According to r²SCAN, Zr₂PTe [R3m] has a volume of 21.6 Å³ per atom.

According to r²SCAN, BaNiN [P4/mmm] has a permittivity at 633 nm (ε1) of -0.69 and a permittivity at 633 nm (ε2) of 4.5.

According to HSE06, Cu₂CdSnTe₃S [Cm] has a calculated band gap of 0.73 eV.

According to r2SCAN+rVV10, Sr₂InBi₄ [I4/mmm] has a colour CIELAB (L*) of 87, a colour CIELAB (a*) of 1, a colour CIELAB (b*) of 2 and a colour CIELAB (C*) of 2.

At the r²SCAN level, Rh₂AuBe₃ [P4/mmm] shows a width of hyperbolic range of 0.00 eV and a mean interband ε2 from 800 to 2500 nm of 31.

According to r²SCAN, La₈AuGa₂ [C2/m] has an elastic constant (C44) of 24.3 GPa, an elastic constant (C55) of 7.0 GPa, an elastic constant (C66) of 19.3 GPa, an elastic constant (C15) of 1.7 GPa, an elastic constant (C25) of -4.6 GPa and an elastic constant (C35) of -2.1 GPa.

According to r2SCAN shifted to the HSE06 gap, Ta₃AsP₆O₂₄ [R3] has an onset of direct absorption at 1 per μm of 4.02 eV, a calculated onset above band gap of 0.06 eV, an onset of direct absorption at 10 per μm of 4.67 eV, a direct absorption at 589 nm of 0.00 per μm and an efficiency of an ideal solar cell 0.5 μm thick by direct absorption of 0.0 %.

At the r2SCAN+SOC level, C₁₆H₁₅NO₂ [P1̄] shows a valence spin splitting of 0.00 meV, a valence spin splitting coefficient α of 0.00 eV Å, a conduction spin splitting of 0.00 meV and a conduction spin splitting coefficient α of 0.00 eV Å.